DFT results

When a surface Hf atom (bonded to 5 O, and to O of the adsorbate; 0.8 Å below the adsorbate-free surface's top heavy atom) beside reacted O3 (split into O2 (on Hf) and O (on Hf and O)) on bare monoclinic HfO2(001) (coverage 0.95 per nm²) is calculated with PBEsol ΔSCF on r2SCAN+rVV10 geometries (remark: its lab check passed, but had no case like this; the surface is metastable, as it has a lower form; other products may be lower; less sure for a transition metal in a compound), the XPS chemical shift of Hf 4f7/2 from the substrate component is -0.11 eV.